Computed values

[r2SCAN+rVV10] Bi2MgSe4 (space group R-3m, no. 166), gap: HSE06, wavelength: 589, thickness: 500: theoretical Kane energy at the minimum direct band gap = 0.72 eV
[r2SCAN+rVV10] Zr2FeNiSb2 (space group I-42d, no. 122), gap: HSE06, wavelength: 589, thickness: 500: theoretical Kane energy at the minimum direct band gap = 0.00 eV
[r2SCAN+rVV10] Ba2LaInSe5 (space group Cmc21), gap: HSE06, wavelength: 589, thickness: 500: theoretical Kane energy at the minimum direct band gap = 1.00 eV
[r2SCAN+rVV10] Zr2Br3Cl (space group Pm), gap: HSE06, wavelength: 589, thickness: 500: theoretical Kane energy at the minimum direct band gap = 0.01 eV